First-principles data

LDA gives a (100)-oriented surface of Ag₂CuSn (space group Pmn2₁) (6.9 Å thick) a work function Φ of 4.8 eV.
PW91 gives a neutral Cl vacancy (site 1 of 2) in a sheet of Sc4COCl4 (20-atom cell) (remark: doubtful) a work function Φ of 3.8 eV.
r2SCAN predicts that a (11-20)-oriented surface of anti-NiAs-type NbN (7.5 Å thick) has a work function Φ of 3.9 eV. Measurements on NbN (phase not stated) find a work function of 3.92 eV.
PBE gives a (110)-oriented surface of α-Cr (4.0 Å thick) (remark: doubtful) a work function Φ of 4.6 eV. Experimentally, Cr (Im-3m) has a work function of 4.44 eV (photoelectric).
PBE predicts that the (100) surface of HfPtGe2 (space group Pmn21) (7.7 Å film) has a work function Φ of 4.3 eV.
PBEsol gives a (110)-oriented surface of PtAl (space group P4/mmm) (18.1 Å thick) a work function Φ of 4.9 eV.
PBE predicts that a (100)-oriented surface of MoCoNiCu (space group I-4m2) (7.2 Å thick) has a work function Φ of 4.7 eV.
r2SCAN predicts that a (010)-oriented surface of W₂MoGe₂Si₄ (space group C2/m) (4.6 Å thick) has a work function Φ of 4.7 eV.